DFT results

- Ga-Zn-O in the amorphous phase (Ga:Zn at. ratio 5:1), O atom (bonded to 1 Ga and 2 Zn; 3.96 Å from the defect) at interstitial H (charge -1; as H on metal; nearest metals Ga at 1.5 Å, Ga at 2.4 Å, Ga at 2.6 Å, Ga at 3.0 Å and Ga at 3.1 Å): LAK on r2SCAN geometries (remark: such values missed their lab check; a learned potential made the glass; usually not the lowest form at this charge) quadrupole coupling C_Q of ¹⁷O 4.44 MHz